First-principles data

r2SCAN meta-GGA run on interstitial S at the asymmetric 70° grain boundary (10 -6 -4 1)/(8 -6 -2 -9) in hcp Ru, site ranked 1 of 76 from the most stable by a learned potential, 0.99 solute atoms per nm² (remark: not checked against measurements) finished: ΔE_seg (reference: solute at its most stable site in bulk Ru, negative = favourable) = -3.05 eV